Simulation summary

Calculations on Ba2GeVS6 (space group P-3m1) with DFT (PBE) yield a density of states within about 0.2 eV of the Fermi energy of 0.353 states/eV per atom, a spin polarization ratio near the Fermi energy of 98.61 % and a largest atomic spin magnetic moment of 1.046 μ_B. Calculations on Hf2VN3 (space group Immm) (no spin) with DFT (PBE) yield a calculated bandgap energy of 0.00 eV. Calculations on SnTiBa2O6 (space group Fm-3m) (under biaxial strain of +1.2% in the (001) plane) with DFT (PBEsol) (remark: without LO-TO splitting) yield an ω_max(Γ) of 734 1/cm. Calculations on Sn3SiO8 (space group R-3) with MACE-MPA-0 (machine-learned potential) yield an elastic modulus C44 of 96.75 GPa, a VRH Poisson's ratio of 0.291, a longitudinal acoustic velocity (polycrystalline average) of 7.500 km s⁻¹, a polycrystalline shear wave velocity of 4.075 km s⁻¹ and a Debye temperature from elastic constants of 620.8 K. With HSE06@PBE, we obtain for BiSbSeTe2 (space group Cm) (under biaxial strain of +4.5% in the (001) plane) a calculated min. direct gap of 0.633 eV. With DFT (r2SCAN), we obtain for Mg2CaAs2 (space group P-3m1) a wavenumber of the lowest-lying optical phonon at the Brillouin zone centre (negative if imaginary) of 114.8 1/cm. Calculations on NiIr2HfSi4 (space group Pm) with DFT (PBE) yield a density of states within about 0.2 eV of the Fermi energy of 0.513 states/eV per atom. With hybrid DFT (HSE06), we obtain for In2BP2As (space group P3m1) a calculated bandgap energy of 0.00 eV. With DFT (PBEsol), we obtain for coesite (SiO2) (space group C2/c) a wavenumber of the lowest-lying optical phonon at the Brillouin zone centre (negative if imaginary) of 73.26 1/cm, a direction-averaged optical dielectric constant of 2.669 and a long-wavelength index of refraction (isotropic average) of 1.634. In experiments on it, the refractive index is 1.595 (coesite, at 589 nm, mean index, natural mineral). In experiments on SiO2 (α-quartz, P3121), the electronic permittivity is 2.4. With DFT (PBE), we obtain for a two-dimensional (2D) nanosheet of GaInSSe (uniaxial ε = -1% along the shortest lattice translation) a mean distance to the closest neighbouring atom of 2.524 Å, a z_max − z_min of the atomic positions of 5.060 Å, a shortest Ga–neighbor distance in the first coordination shell of 2.429 Å, a maximum first-shell Ga–neighbour separation r_max of 2.643 Å and a transverse in-plane strain ε_trans of 0.260 %. Calculations on MoTaN2 (space group P63/mmc) (under biaxial strain of -1.5% in the (10-10) plane) with DFT (PBE) yield a volume of 10.3 Å³/atom. With rVV10, we obtain for NbOBr3 (space group C2/m) (using the PaOBr3 cell parameters) (remark: doubtful) a conduction-band effective mass of 3.70 m_0. With DFT (r2SCAN), we obtain for AgO (space group P42/mmc) (-1.6% biaxial strain in the (001) plane) a density of states within about 0.2 eV of the Fermi energy of 0.461 states/eV per atom, a Fermi-surface average of vF of 3.435 10⁵ m/s, an E_strain of 2.818 meV/atom and an average of the two in-plane principal stresses (tension taken as positive) of -1.688 GPa. Calculations on rock-salt LaS with DFT (PBEsol) (remark: without LO-TO splitting) yield an ω_max(Γ) of 268 1/cm. With PET-OMat-S (machine-learned potential), we obtain for HfTaSi4 (space group F222) (remark: without LO-TO splitting) an ω_max(Γ) of 390 1/cm. With DFT (LDA), we obtain for TiHfSr2O6 (space group I4/m) (remark: doubtful) a conduction-band effective mass of 0.76 m_0. With DFT (PBE), we obtain for MgZn2SeTe2 (space group P3m1) a Debye temperature from elastic constants of 217.2 K. Calculations on CoRh6Mn (space group P-6m2) (ε_[1-100] = -2.4%, uniaxial) with MACE-MPA-0 (machine-learned potential) yield a volume of 13.6 Å³/atom. Calculations on Pb2SnSi3Ge6 (space group P31m) with DFT (PBEsol) yield a wavenumber of the lowest-lying optical phonon at the Brillouin zone centre (negative if imaginary) of 37.94 1/cm. With DFT (PBEsol), we obtain for In3Ag5O4 (space group Cm) (at 5 GPa) a lattice constant a of 6.193 Å, a unit cell dimension b of 6.327 Å, a c lattice constant of 10.64 Å, a density ρ of 7.674 g/cm3, a mean distance to the closest neighbouring atom of 2.066 Å and a shortest Ag–neighbor distance in the first coordination shell of 2.005 Å. With revPBE, we obtain for rock-salt ZrN a density of states within about 0.4 eV of the Fermi energy of 0.322 states/eV per atom and an E − E(NiAs-type) of -348.8 meV/atom. Calculations on hexagonal close-packed La with PET-OMat-S (machine-learned potential) yield a wavenumber of the lowest-lying optical phonon at the Brillouin zone centre (negative if imaginary) of 14.03 1/cm. Calculations on TaMoS4 (space group P-6m2) with PBE+D3(BJ) yield a density of states within about 0.2 eV of the Fermi energy of 0.391 states/eV per atom. Calculations on TaFePb2O6 (space group P4/mmm) with DFT (PBE) yield a formation energy from the elements of -1.77 eV per atom. Calculations on RbGe2AsBr2 (space group P-6m2) with DFT (PBEsol) yield a wavenumber of the lowest-lying optical phonon at the Brillouin zone centre (negative if imaginary) of 52.05 1/cm. Calculations on SnHfCl8 (space group P2) (ε_[100] = -4.5%, uniaxial) with PBE0@PBE yield a calculated bandgap energy of 4.62 eV. With r2SCAN+rVV10, we obtain for Mo2TiCN2 (space group P-3m1) a density of states within about 0.2 eV of the Fermi energy of 0.464 states/eV per atom. With PBE+U, we obtain for MnB4O7 (space group Pmn21) a largest atomic spin magnetic moment of 4.670 μ_B. Calculations on La3Ti2N3O4 (space group I-4m2) (-1.5% uniaxial strain along [001]) with DFT (PBE) yield a harmonic average of the effective mass of holes over crystal directions of 0.541 m_0. With DFT (PBEsol), we obtain for Al5ScN6 (space group C2/m) (remark: doubtful) a conduction-band effective mass of 0.47 m_0. Calculations on Zr3Si3N8 (space group Imm2) (using the Ge3Si3N8 cell parameters) with DFT (PBE) yield a wavenumber of the lowest-lying optical phonon at the Brillouin zone centre (negative if imaginary) of 55.28 1/cm. With DFT (r2SCAN), we obtain for HfZrN2 (space group P-6m2) (+1.2% uniaxial strain along [0001]) (remark: doubtful) a Fermi-surface average of vF of 5.770 10⁵ m/s.